First-principles data

Within PBEsol, InGaAl2 [Pm] is found to have an average bond length from Ga to its 12 closest atoms of 3.073 Å and an average bond length from In to its 12 closest atoms of 3.043 Å.